DFT results

Calculations on Gd$_3$Sc$_5$O$_{12}$ in #230 with r2SCAN meta-GGA yield a vibrational free energy (50 K) of 62 meV/atom, a vibrational free energy (100 K) of 61 meV/atom, a vibrational free energy (200 K) of 51 meV/atom, a vibrational free energy (298 K) of 34 meV/atom, a vibrational free energy (600 K) of -57 meV/atom and a vibrational free energy (1000 K) of -232 meV/atom.
Calculations on Gd$_3$InN in #221 with r2SCAN meta-GGA yield a vibrational free energy (50 K) of 27 meV/atom, a vibrational free energy (100 K) of 21 meV/atom, a vibrational free energy (200 K) of -3 meV/atom, a vibrational free energy (298 K) of -39 meV/atom, a vibrational free energy (600 K) of -190 meV/atom and a vibrational free energy (1000 K) of -450 meV/atom.